Calculated properties

Al7P2As3Sb2 (R3m) by GGA-PBEsol => enthalpy of formation -0.34 eV/atom
AgBaNaSSnTe3 (P1) by GGA-PBEsol => enthalpy of formation -0.75 eV/atom
Ca2N4SnZr (P2/m) by GGA-PBEsol => enthalpy of formation -1.06 eV/atom
Sr2Cu2GeSi (P4mm) by OFR2 (remark: doubtful: it includes the strain energy of another functional's geometry) => enthalpy of formation -0.38 eV/atom
Ag2FO2Rh (P-3m1) by SOGGA11 => enthalpy of formation -0.34 eV/atom
AlAsNi5 (P4/mmm) by LAK => enthalpy of formation -0.30 eV/atom
Sn3O4 (P21/c) by LDA => enthalpy of formation -1.59 eV/atom
AuTaF6 (P42/mcm) by rSCAN (remark: doubtful: it includes the strain energy of another functional's geometry) => enthalpy of formation -2.71 eV/atom
V2MoSi (Ama2) by r2SCAN+SOC => enthalpy of formation -0.52 eV/atom
Al3MoSc2 (R-3m) by LDA => enthalpy of formation -0.45 eV/atom
CoO3Si (Pmma) by r²SCAN (remark: doubtful: it includes the strain energy of another functional's geometry) => enthalpy of formation -2.19 eV/atom
In4N5Y (I-4m2) by HSE => enthalpy of formation -0.23 eV/atom
ordered Cs0.5K0.5CdAs0.75P0.25 (Cm) by GGA-PBEsol => enthalpy of formation -0.37 eV/atom
CdMg5O6 (P4/mmm) by GGA-PBEsol => enthalpy of formation -2.46 eV/atom
K2Ag2SeTe (P-6m2) by MACE-MPA-0 (machine-learned potential) => enthalpy of formation -0.68 eV/atom
Co2FeHf3Pt6 (C2/m) by r²SCAN => enthalpy of formation -0.83 eV/atom